First-principles data

compound & theory & remark & BDE at 0 K [eV] \\
\hline
the gas-phase dissociation Mo(CO)4(NMe3) → Mo(CO)4 + NMe3 & PBE0-D3(BJ)//ωB97X-D3(BJ) & not checked against measurements & 1.41 \\
the gas-phase dissociation Mo(O)HCl → Mo(O)H + Cl & PBE0-D3(BJ)//ωB97X-D3(BJ) & not checked against measurements & 4.64 \\
gas-phase dissociation Zr(NMe2)2(OH) → Zr(NMe2)2 + OH & PBE0-D3(BJ)//ωB97X-D3(BJ) & not checked against measurements; a ground state's spin is unsure & 5.50 \\
reaction HfBr4(g) → HfBr3(g) + Br(g) & B2GP-PLYP-D3(BJ)//ωB97X-D3(BJ) & not checked against measurements & 4.63 \\